- CsH2NO3S (#14): r2SCAN shifted to the HSE06 gap zero-frequency electronic refractive index 1.57, high-frequency relative permittivity 2.46, RI at 589 nm 1.58, long-wavelength Δn 0.021, birefringence at 589 nm 0.021, Abbe's number 75
- HoI6NaTl2 (#146): r2SCAN+rVV10 shifted to the HSE06 gap zero-frequency electronic refractive index 2.10, high-frequency relative permittivity 4.41, RI at 589 nm 2.20, long-wavelength Δn 0.048, birefringence at 589 nm 0.059, Abbe's number 16